Computed values

PBE+D3(BJ) run on orthorhombic WTe2 finished: cell volume per atom = 24.8 Å³/atom